First-principles data

According to r2SCAN+rVV10 shifted to the HSE06 gap, CH$_3$Br [No. 36] has an absorption threshold for vertical transitions at α = 1 μm⁻¹ of 6.06 eV, a calculated excess of the optical onset over the energy gap of 0.11 eV, an absorption threshold for vertical transitions at α = 10 μm⁻¹ of 6.52 eV, a direct optical absorption coefficient α at λ = 589 nm of 0.00 per μm and a limiting efficiency of a 0.5-micrometre-thick solar cell based on the direct absorption spectrum of 0.0 %.

At the r2SCAN level, ScZn$_2$Al [No. 38] shows an electric field gradient V$_{zz}$ at Al of 1.75 ×10²¹ V/m², an EFG asymmetry parameter η at the Al site of 0.19, an unsigned quadrupole coupling constant (QCC) of Al of 6.20 MHz and a highest pure quadrupole resonance frequency of aluminum of 1.85 MHz.